DFT results

At the Boltzmann equation in r²SCAN level, ZrSn3O8 (space group Pmmm) (temperature: 300) shows a r2SCAN direction-averaged lattice thermal conductivity κ_L at 300 K of 31.9 W/m-K, a lattice thermal conductivity along the least conductive direction at 300 K (BTE, r2SCAN) of 26.32 W/m-K, a ratio of κ_L in the most conductive direction to that in the least conductive at 300 K (Boltzmann transport, r²SCAN) of 1.60, an average frequency-normalised phonon linewidth at 300 K (Boltzmann transport, r2SCAN) of 1.00 % and a relative coherence contribution to the lattice thermal conductivity at 300 K (BTE, r2SCAN) of 1.00 %.